Simulation summary

Formula	Space group	Theory	Remark	Formation energy [eV/atom]	expt.
cubic HgNiC₆N₆	Fm-3m	GGA-PBEsol	-	0.64	-
Mn3STe2	P3m1	HSE	doubtful: it includes the strain energy of another functional's geometry	-0.77	-
tetragonal RbO₄Cl	P4₂/nmc	MACE-MPA-0 (machine-learned potential)	-	-0.83	RbO4Cl (Pnma): formation enthalpy -437.19 kJ/mol (298 K)
tetragonal Ni₅HfAs	P4/mmm	HSE	doubtful: it includes the strain energy of another functional's geometry	-0.42	-
tetragonal AlNi₇	I4/mmm	GGA-PBEsol	-	-0.21	-
tetragonal Co₂ZrEr	P4/mmm	GGA-PBEsol	doubtful	-0.24	-
orthorhombic ScMg₃Te₄	Cmmm	r²SCAN	-	-1.02	-
LaCrB4	Cmmm	revTPSS	doubtful: it includes the strain energy of another functional's geometry	-0.49	-